{"formula": "Al₂PtBa", "sg": "R3̄m", "xc": "HSE06", "DOS near EF (about ±0.2 eV) [states/eV per atom]": 0.628, "average electron speed at the Fermi level [10⁵ m/s]": 5.009}
{"formula": "Si₂CGe", "sg": "P4̄m2", "xc": "SG4", "DOS near EF (about ±0.2 eV) [states/eV per atom]": 0.150}